Simulation summary

compound, symmetry, system, theory, result
Cs2 Pd1 Sb2 (110), "Cmcm, No. 63", "Cs-terminated, with Sb and Cs beneath", r²SCAN+rVV10, out-of-plane displacement of outer cesium atoms (positive away from the slab centre) -0.35 angstrom
Au2 Ba8 Ni1 Pd1 (001), "P2/m, No. 10", "terminated by half a layer of Au, with 2 Ba beneath", r2SCAN, out-of-plane displacement of outer gold atoms (positive away from the slab centre) -0.11 angstrom